Computed values

crystal, symmetry, system, method, remark, result
(110) InNiPdZn surface, "F-43m, No. 216", 4.3 Å film, GAM, -, surface energy 1.05 J/m²
(010) HgMgTe3Zn surface, "Cm, No. 8", 8.9 Å film, HSEsol, -, calculated smallest direct gap 2.267 eV
(100) BiSc5 surface, "Cmmm, No. 65", 6.7 Å film, r2SCAN, -, calculated band gap 0.00 eV
YMo2Si2C, P4/mmm, -, HSE06, -, density of states within about 0.4 eV of the Fermi level 0.357 states/eV per atom
(110) AtH4N surface, "P-43m, No. 215", 9.2 Å film, LDA, -, ionization potential 4.93 eV
(10-10) NiScSn surface, "P-62m, No. 189", 18.5 Å film, r2SCAN+rVV10, -, work function 3.81 eV
As5GaIn5N, "P1, No. 1", "neutral vacant As site (VAs) (site 4 of 5), 24-atom cell, from the pure elements", AM05, doubtful: it includes the strain energy of another functional's geometry, formation energy 2.04 eV
Ag2FeGeSe4, "Pmn21, No. 31", "neutral vacant Se site (VSe) (site 3 of 3), 32-atom cell", r2SCAN, -, calculated gap between filled and empty levels 0.000 eV